Calculated properties

compound, case, functional, remark, ΔE_seg from a substitutional site in bulk NiAl (negative = attractive) [eV]
magnesium atom replacing aluminum at the Σ3 [11̄0](112) symmetric tilt grain boundary in NiAl of CsCl type, "Al substitutional site, 1.3 Å off the boundary plane, 1 solute/0.80 nm²", r2SCAN meta-GGA, not checked against measurements, -0.11